First-principles data

We ran RPBE ΔSCF on r2SCAN+rVV10 geometries on a surface Ir atom (bonded to 9 Ir, and to N of the adsorbate; 0.2 Å above the adsorbate-free surface's top heavy atom; one of 2 alike) beside intact adsorbed Ti(NMe2)4 on adsorbate-free Ir (111) facet (θ = 0.98 nm⁻²) (remark: its lab check passed, but had no case like this) and found that its Ir 4f7/2 binding energy (referenced to the Fermi level, calibrated to one measured line) is 60.68 eV and its binding energy offset of the iridium 4f7/2 photoemission peak from the substrate's own peak is -0.13 eV.